DFT results

Ba3Fe3Al2 [P63/mmc] by DFT (PBE) => a 6.088 Å, length of lattice vector c 13.27 Å
LiCo6B4 [P-6m2], on the lattice of LiCo6P4 by DFT (PBEsol) => spin polarisation of the electronic states near the Fermi level -61.45 %, maximum spin magnetic moment on a single atom 1.208 Bohr magnetons
monoclinic ordered Sc0.75In0.25N [C2/m, no. 12], under biaxial strain of -1% in the (001) plane by DFT-LDA => strain-induced change in total energy 3.246 meV per atom, avg. in-plane stress (+ = tension) -4.682 GPa
trigonal Se [P3221], +1.5% uniaxial strain along [11-20] by PBE+D3(BJ) => a 4.063 Å, length of lattice vector c 5.121 Å, density 5.325 g/cm³, mean NN distance 2.441 Å, smallest first-neighbour distance of selenium 2.441 Å, longest Se bond length in the first coordination shell 2.444 Å; vs measured: unstrained Se (metallic, P3121): density = 4.79 g/cm³ (298 K); unstrained Se (γ, P3121): a = 4.36, c = 4.96 Å
rhombohedral CoFe2 [R32, no. 155], ε_biax = -2.25% in the (0001) plane, all other strains zero by DFT-LDA => electronic DOS in a window of about ±0.2 eV centered on the Fermi energy 1.317 states/eV per atom
rhombohedral KGeI3 [R3m, no. 160], in the TlGeI3 lattice by DFT (PBEsol) => effective mass of electrons 0.17 m0
monoclinic Bi2As4SeTe8 [Cm, no. 8] by r²SCAN+D3(BJ) => effective mass of electrons 0.09 m0
rhombohedral TiBaO3 by GW (G0W0 from LDA) => calculated direct gap E_g,dir 4.671 eV; vs measured: TiBaO3 (P4mm): smallest direct gap = 3.05 eV (298 K, optical absorption)